Within PET-OMAD-S (machine-learned potential), a Li dopant on a Pt site (4-fold site) in Pt2HgSe3 in #164 (1 in 12) is found to have a ΔE_sub of 0.17 eV.
Y substituting for Ba in Ba2NbRuO6 in Fm-3m (1 in 8) was studied in DFT (r2SCAN) (remark: doubtful: it includes the strain energy of another functional's geometry), where its ΔE_sub equals -0.14 eV.
An In dopant on a Tl site in Mo3TlTe3 in #176 (1 in 4) was studied in DFT-PBEsol, where its ΔE_sub equals 0.29 eV.
Within MACE-MPA-0 (machine-learned potential), Al substituting for Mg (next to 1 S and 3 Se) in Mg3SSeTe in P3m1 (1 in 12) is found to have a ΔE_sub of 1.75 eV.